Calculated properties

compound  symmetry  method  computed band gap Eg [eV]
Hg8Ge  I4/mmm, no. 139  r2SCAN+rVV10+SOC  0.00